{"compound": "individual Nb atom on a free-standing 1H-WSe2 monolayer in which O occupies one Se site of the upper Se plane", "method": "RPBE on r2SCAN+rVV10 geometries", "remark": "the same calculation in r2SCAN+rVV10 missed its lab check; the highest hop lies on one face, not in the crossing", "relative energy of the permeation transition state (reference: isolated atom) [eV]": -0.89, "energy change from an adatom on the pristine sheet to the transition state for crossing the sheet [eV]": 0.33}
{"compound": "tetragonal (P42/nmc) HfO2 with Y on 12.5% of the cation sites, Ge on 6.25% of the cation sites and compensating vacancies on 3.12% of the O sites", "system": "stress-free, one quasi-random Hf26Y4Ge2O62 cell", "method": "HSE06", "remark": "not checked against measurements; the tetragonal cell is distorted, and is tetragonal only on average", "ε_∞ (mean)": 4.29}
{"compound": "GaP (gallium phosphide)", "system": "tantalum incorporated on the gallium sublattice (Ta_{Ga}), ground-state configuration in each charge state", "method": "DD-r2SCAN", "remark": "not checked against measurements", "V_rel (q = +1, E_F = VBM) [Å³]": 8.5, "relaxation volume (charge state +1, electron reservoir at the CBM) [Å³]": 5.7, "min. slope of formation energy vs. (001) biaxial tensile strain across orientational variants of the defect, q = +1, E_F = VBM [meV/%]": -68, "(dE_f/dε_∥)_max over orientations, (001) biaxial strain, tension positive, q = +1, E_F = E_VBM [meV/%]": -29, "strain derivative of the defect formation energy for uniaxial stress along [110] (tensile strain positive), charge state +1, E_F at the VBM, minimum over defect orientations [meV/%]": -34, "formation energy change per unit tensile strain under [110] uniaxial stress, highest value over orientations, q = +1, E_F at the valence band maximum [meV/%]": -14}
{"compound": "interstitial O near the interface of Al2O3 on As-terminated In0.5Ga0.5As(001)", "system": "0.2 Å into the In0.5Ga0.5As from interface 1, the upper As-terminated (001) face of In0.5Ga0.5As against Al2O3, bonded to 1 Al + 1 As at charge +2, bonded to 1 Al + 1 As at charge 0, Fermi level at the VBM of In0.5Ga0.5As, against O2 molecules", "method": "HSE06", "remark": "one site in one model; includes a wider rearrangement of the stack; not checked against measurements", "defect formation energy in charge state +1 [eV]": -2.43, "defect formation energy in charge state 0 [eV]": -2.64}
{"compound": "amorphous Ga-Zn-O with Ga:Zn = 5:1", "system": "O atom (bonded to 2 Ga and 2 Zn; 2.60 Å from the defect) at an O vacancy with one H 3.9 Å away (charge +1; as H on metal; the missing O was bonded to 3 Ga; the metals nearest to the vacant site are Ga at 1.8 Å, Ga at 2.1 Å, Ga at 2.4 Å, Ga at 2.9 Å and Ga at 3.2 Å)", "method": "r²SCAN", "remark": "not checked against measurements; a learned potential made the glass; without the cell's charged background, about 0.2 eV higher per unit of positive charge; with the core hole its sign may differ", "O 1s binding energy shift in the initial-state approximation, relative to the O mean in the pristine film [eV]": 0.78, "initial-state O 1s core-level binding energy shift relative to the same atom in the defect-free structure [eV]": 0.38}
{"compound": "B on Si's site with added H near the interface of pseudomorphic Si0.75Ge0.25 on Si(001)", "system": "3.4 Å into the Si from interface 1", "method": "HISS", "remark": "one site in one model; shallow levels aren't counted", "stable charge state for E_F from E_V to E_C in Si0.75Ge0.25 [e]": 0.00}
{"compound": "reaction NO* → N* + O* on Al/Cu-terminated θ-CuAl2(101)", "method": "harmonic transition-state theory on r2SCAN+rVV10//rev-vdW-DF2", "remark": "the same calculation in rev-vdW-DF2 missed its lab check on barriers; the surface itself rearranges", "300 °C reverse rate constant per site at unit coverages, log10(k/s⁻¹)": -17.4}
{"compound": "O-site N with added H close to the a-Al2O3/a-InGaZn4O7 interface", "system": "d_int = 6.4 Å (in a-InGaZn4O7, from interface #1)", "method": "HSE06", "remark": "one site in one model; a nearby site is lower; a lower state of another sort isn't counted; includes a wider rearrangement of the stack; not checked against measurements", "ΔE_pass relative to H2 molecules, E_F at mid-gap of a-InGaZn4O7 (negative = exothermic) [eV]": -1.37}
{"compound": "reaction of adsorbed Rh(cod) with adsorbed O to give adsorbed Rh(cyclo[CH2CH2CHCHCH2CHCHCH]) and adsorbed OH on Rh(100)", "system": "cod: 1,5-cyclooctadiene", "method": "rev-vdW-DF2", "d_TS(C-H), breaking bond [Å]": 1.42, "forming H-O bond distance at the TS [Å]": 1.19, "magnitude of the TS imaginary frequency with the slab atoms held fixed [cm^-1]": 1377, "q_Bader(ads) at the TS [e]": -0.33, "ΔZPE‡ (forward) [eV]": -0.16}
{"compound": "diffusion of the interstitial H along the coincidence interface of Si-terminated CoSi2(111) with N-terminated wurtzite AlN(000-1)", "system": "domain-matched at 9:13 surface unit cells, 13.9° twist, AlN carrying strains of 0.7% and 0.7%", "method": "RPBE", "remark": "the same calculation in r2SCAN missed its lab check; an idealized interface", "defect segregation energy, E_seg, from the CoSi2 bulk to the boundary (negative for attraction) [eV]": -0.86}
{"compound": "amorphous Ga-Zn oxide (Ga:Zn = 1:2)", "system": "Ga atom (bonded to 4 O at 1.82 to 1.90 Å), defect-free, quenched sample 4", "method": "LAK on r2SCAN geometries", "remark": "such values missed their lab check; a learned potential made the glass", "C_Q (e²qQ/h) of ⁷¹Ga [MHz]": 21.3}
{"compound": "amorphous In-Ga oxide (In:Ga = 1:2)", "system": "O atom (neighbours Ga at 1.85 Å (which has 4 O), Ga at 1.98 Å (5 O), In at 2.13 Å (5 O); 3.13 Å from the defect) at an O vacancy (charge 0; the missing O was bonded to 4 In; nearest metals In at 1.9 Å, In at 2.1 Å, In at 2.2 Å, Ga at 3.3 Å and In at 3.6 Å), 1 eV broadening, energy scale calibrated to ZnO's measured peak", "method": "LAK with a full core hole on r2SCAN geometries", "remark": "such values missed their lab check; a learned potential made the glass", "rising-edge energy at 0.25 Mb in the O K-edge absorption spectrum [eV]": 531.93, "normalized first moment of the O K-edge XAS spectrum over 528–548 eV [eV]": 538.87, "E_peak (O K-edge XAS, peak 1 of 4) [eV]": 533.3, "O K-edge NEXAFS peak energy (2nd peak out of 4) [eV]": 538.4, "hν at O K-edge XAS peak 3 of 4 [eV]": 542.6, "X-ray absorption peak energy E_p (O K edge, 4th of 4 peaks) [eV]": 544.4}
{"compound": "sapphire (alumina)", "system": "yttrium-hydrogen pair (Y_{Al}–H_{i}), charge 0, spin 1/2, about C1 symmetry, nucleus: O with 3 Al at 1.83 to 1.96 Å, 1 H at 2.00 Å and 1 Y at 2.07 Å, 2.0 Å from the atom with the most spin", "method": "HSE06", "remark": "this charge is never the stable one", "isotropic ¹⁷O hyperfine constant A_iso [MHz]": -47.2, "A_dip(¹⁷O) (A∥ = A_iso + 2A_dip) [MHz]": -8.32, "¹⁷O quadrupole coupling constant [MHz]": 3.29, "asymmetry parameter of the electric-field-gradient (EFG) tensor": 0.66, "net spin within the atom's Voronoi cell [electrons]": 0.046, "atomic s spin population ρ_s (PAW sphere) [electrons]": 0.005}
{"compound": "β-Si3N4(0001) with 6.0 NH2 and 6.0 NH per nm²", "system": "band of the N-H stretch of weakly hydrogen-bonded NH bonded to Hf and Si (one mode per cell) at the reacting site after the step N-Hf(NH2)(NEtMe)2* + NH3 → N-Hf(NH2)2(NEtMe)* + HNEtMe (earlier: Hf(NEtMe)4 binds at N-H and loses NEtMe as HNEtMe, then NH3 replaces the grafted group's NEtMe with NH2, releasing HNEtMe), 1.5 nm² cell", "method": "rev-vdW-DF2", "remark": "such values missed their lab check in r2SCAN+rVV10; the product may have lower forms", "harmonic frequency [cm^-1]": 3413}
{"compound": "amorphous In-Ga-Zn oxide (In:Ga:Zn = 3:2:1)", "system": "O atom (bonded to 1 In, 1 Ga and 2 Zn; 3.26 Å from the defect) at an O vacancy holding two H (charge 0; as two H on metals; the missing O was bonded to 2 In, 1 Ga and 1 Zn; nearest metals Zn at 1.7 Å, Ga at 2.0 Å, In at 2.8 Å, In at 2.8 Å and In at 3.2 Å)", "method": "r²SCAN", "remark": "not checked against measurements; a learned potential made the glass; includes a lasting rearrangement of the glass; with the core hole its sign may differ", "O 1s binding energy shift in the initial-state approximation, relative to the O mean in the pristine film [eV]": 0.74, "initial-state O 1s core-level binding energy shift relative to the same atom in the defect-free structure [eV]": 0.23}
{"compound": "HfSiO4", "space_group": "I41/amd", "system": "Si on Hf's site next to Si on Hf's site, charge +3, spin 3/2, about C1 symmetry", "method": "PBEsol on HSE06 geometries", "sum of Hf atomic spin populations [electrons]": -0.03, "sum of O atomic spin populations [electrons]": 3.06, "sum of Si atomic spin populations [electrons]": -0.02}